DFT results

## polar dissociation of an isolated TeO2F molecule to TeO2⁺ and F⁻ by electron impact
PBE0-D3(BJ)//ωB97X-D3(BJ) results
remark: not checked against measurements
thermochemical reaction threshold ΔE(0 K): 9.99 eV

## dissociation of an isolated CaCl2 molecule into CaCl and Cl⁻ upon capture of a free electron
B2GP-PLYP-D3(BJ)//ωB97X-D3(BJ) results
remark: not checked against measurements
thermochemical reaction threshold ΔE(0 K): 1.30 eV

## gas-phase reaction e + Ir(O2CH)3 → Ir(O2CH)2 + O2CH⁺ + 2e with rearrangement of the cation
r2SCAN-D4//ωB97X-D3(BJ) results
remark: not checked against measurements
thermochemical reaction threshold ΔE(0 K): 11.10 eV

## dissociation of an isolated CF3CO molecule into CF2CO and F⁻ upon capture of a free electron, parent molecule: trifluoroacetyl radical
r2SCAN-D4//ωB97X-D3(BJ) results
remark: not checked against measurements
thermochemical reaction threshold ΔE(0 K): 0.64 eV

## dissociative ionization of gas-phase TaH2F by electron impact to give TaH2⁺ + F + 2e⁻
PBE0-D3(BJ)//ωB97X-D3(BJ) results
remark: not checked against measurements
thermochemical reaction threshold ΔE(0 K): 14.19 eV

## gas-phase dissociative ionization e⁻ + Ta(NtBu)(NEtMe)2 → Ta(NtBu)(NEtMe)⁺ (rearranged) + NEtMe + 2 e⁻
PBE0-D3(BJ)//ωB97X-D3(BJ) results
remark: not checked against measurements
thermochemical reaction threshold ΔE(0 K): 9.54 eV

## electron-induced heterolytic dissociation RuI2(CO)2 → RuI2(CO)⁻ + CO⁺ in the gas phase
r2SCAN-D4//ωB97X-D3(BJ) results
remark: not checked against measurements
thermochemical reaction threshold ΔE(0 K): 12.72 eV

## Cl atom elimination from SeCl(NH2) upon gas-phase electron capture to leave the Se(NH2)⁻ anion
B2GP-PLYP-D3(BJ)//ωB97X-D3(BJ) results
remark: not checked against measurements
thermochemical reaction threshold ΔE(0 K): 1.18 eV

## dissociative electron ionisation of an isolated WOCl4 molecule giving neutral WOCl3, Cl⁺ and 2 outgoing electrons
ωB97M-V//ωB97X-D3(BJ) results
remark: not checked against measurements
thermochemical reaction threshold ΔE(0 K): 15.74 eV

## gas-phase dissociative ionization e⁻ + Ta(vinyl)Cl4 → TaCl4⁺ + C2H3 + 2 e⁻
B2GP-PLYP-D3(BJ)//ωB97X-D3(BJ) results
remark: not checked against measurements
thermochemical reaction threshold ΔE(0 K): 9.90 eV

## gas-phase ion-pair formation e⁻ + Co(CO)(NO)(NCMe) → Co(CO)(NO)⁻ + MeCN⁺ + e⁻, NCMe: acetonitrile
PBE0-D3(BJ)//ωB97X-D3(BJ) results
remark: not checked against measurements
thermochemical reaction threshold ΔE(0 K): 11.40 eV

## gas-phase dissociative ionization e⁻ + Nb(NtBu)Br3 → Nb(NtBu)Br2 + Br⁺ + 2 e⁻
B2GP-PLYP-D3(BJ)//ωB97X-D3(BJ) results
remark: not checked against measurements
thermochemical reaction threshold ΔE(0 K): 15.80 eV

## gas-phase ion-pair formation e⁻ + MgCp(SH) → Mg(SH)⁺ + Cp⁻ + e⁻
r2SCAN-D4//ωB97X-D3(BJ) results
remark: not checked against measurements
thermochemical reaction threshold ΔE(0 K): 9.11 eV

## the gas-phase dissociative ionization e⁻ + S2 → S⁺ + S + 2 e⁻, parent molecule: disulfur
CCSD(T)//ωB97X-D3(BJ) results
remark: not checked against measurements
thermochemical reaction threshold ΔE(0 K): 14.53 eV

## O atom elimination from TeOF3 upon gas-phase electron capture to leave the TeF3⁻ anion
B2GP-PLYP-D3(BJ)//ωB97X-D3(BJ) results
remark: not checked against measurements
thermochemical reaction threshold ΔE(0 K): -0.16 eV

## gas-phase ion-pair formation e⁻ + SiMe2(NiPr2) → SiMe2⁻ + NiPr2⁺ (rearranged) + e⁻
PBE0-D3(BJ)//ωB97X-D3(BJ) results
remark: not checked against measurements
thermochemical reaction threshold ΔE(0 K): 7.46 eV

## polar dissociation of an isolated ReO3Cl molecule to ReO3⁺ and Cl⁻ by electron impact
PBE0-D3(BJ)//ωB97X-D3(BJ) results
remark: not checked against measurements
thermochemical reaction threshold ΔE(0 K): 11.30 eV

## the gas-phase dissociative electron attachment e⁻ + Ru(chd)(CO) → Ru(CO)⁻ + chd, chd: 1,3-cyclohexadiene
ωB97M-V//ωB97X-D3(BJ) results
remark: not checked against measurements
thermochemical reaction threshold ΔE(0 K): 1.55 eV

## gas-phase dissociative ionization e⁻ + NHMe → CH2=NH + H⁺ + 2 e⁻, parent molecule: methylaminyl radical
PBE0-D3(BJ)//ωB97X-D3(BJ) results
remark: not checked against measurements
thermochemical reaction threshold ΔE(0 K): 15.09 eV

## gas-phase dissociative electron attachment e⁻ + MoCp2(OMe)2 → MoCp(OMe)2 + Cp⁻
r2SCAN-D4//ωB97X-D3(BJ) results
remark: not checked against measurements
thermochemical reaction threshold ΔE(0 K): 0.58 eV

## gas-phase dissociative electron attachment e⁻ + MeNHNH2 → CH3NNH2⁻ + H, parent molecule: methylhydrazine
B2GP-PLYP-D3(BJ)//ωB97X-D3(BJ) results
remark: not checked against measurements
thermochemical reaction threshold ΔE(0 K): 3.38 eV

## the gas-phase dissociative electron attachment e⁻ + In(CH2SiMe3)Cl2 → In(CH2SiMe3)Cl + Cl⁻
PBE0-D3(BJ)//ωB97X-D3(BJ) results
remark: not checked against measurements
thermochemical reaction threshold ΔE(0 K): 0.33 eV

## gas-phase dissociative ionization e⁻ + BMe2(iPr) → BMe(iPr)⁺ + CH3 + 2 e⁻
B2GP-PLYP-D3(BJ)//ωB97X-D3(BJ) results
remark: not checked against measurements
thermochemical reaction threshold ΔE(0 K): 10.13 eV

## ionizing electron–Al(OH2) collision yielding H2O⁺ + Al + 2e in the gas phase
r2SCAN-D4//ωB97X-D3(BJ) results
remark: not checked against measurements; a structure keeps a stray imaginary mode; the neutral has a lower form
thermochemical reaction threshold ΔE(0 K): 12.72 eV